Calculations on Cr3Se2S2 [C2/m] with DFT (r2SCAN) yield an elastic constant C46 of -9.6 GPa.